First-principles data

r²SCAN predicts that the 193Ir Mössbauer parameters of IrCrGdO$_6$ (P$\bar{3}$1c) has a δ$_{IS}$ (Ir, rel. to Ir metal) of 0.43 mm/s.